DFT results

Q: What does DFT (PBE) give for MgNd6MnCo in Immm?
A: The average volume per atom is 28.6 Å3/atom.

Task: estimate the PET-OMAD-S (machine-learned potential) result for Hf3VC2N2 in P3m1.
Answer: average volume per atom 11.4 Å3/atom